Calculations on RhPdSn6 (space group C2/m) with r2SCAN yield a volume per atom of 24.0 Å3/atom.

Calculations on the 121Sb nuclear gamma resonance (NGR) spectrum of Sr2PdAuSb2 (space group P-6m2) with r2SCAN+rVV10 yield an average isomer shift relative to InSb of 1.58 mm/s.

With r2SCAN, we obtain for Rb4Pa3UO12 (space group Im-3m) an electric field gradient (EFG) Vzz at rubidium nuclei of -0.68 ×10²¹ V/m², an electric field gradient asymmetry η at the rubidium nucleus of 0.00, a Rb quadrupolar coupling constant CQ (absolute value) of 2.18 MHz, a highest ν_NQR(Rb) of 1.09 MHz and an electric field gradient (EFG) Vzz at uranium nuclei of 0.00 ×10²¹ V/m².

With r2SCAN, we obtain for Mg5HfPd6 (space group Immm) a N(EF) with SOC of 0.43 per eV per atom.